Calculated properties

Compound; Method; Theoretical band gap E_g [eV]
beta-platinum(II) iodide; LDA; 0.87